| compound | symmetry | system | method | remark | directional harmonic mean hole mass ⟨1/m_h*⟩⁻¹ [m_e] |
|---|---|---|---|---|---|
| C4H6Cl10Si4 | P-1 | at p = 8 GPa | rVV10 | doubtful | 1.518 |
| hexagonal SrNiO3 | P63/mmc | at 9 GPa | vdW-DF | - | 3.457 |